Computed values

5-atom Re nanocluster on the (101) face of α-cristobalite SiO2 carrying 2.4 Me3SiO groups/nm² and 2.4 OH groups/nm², most stable isomer lying flat on the surface by r2SCAN+rVV10 (remark: a lower flat form between the capping groups may have been missed; the flat form may be barely stable, or a saddle; the flat form isn't level) => minimum intra-cluster Re-Re bond length 2.25 Å, closest contact with a surface H atom 2.04 Å, Bader charge transfer from the cluster to the support (positive when the cluster loses electrons) 0.05 e, cluster net spin magnetic moment from Hirshfeld analysis 1.0 μ_B, binding energy of the cluster to the surface, relative to the free cluster in the same frozen geometry (positive if bound) 1.32 eV